Computed values

We ran PW91 on a freestanding sheet of PtSSe (under an in-plane biaxial strain of -1%) (remark: doubtful) and found that its E_vac − E_VBM is 6.37 eV.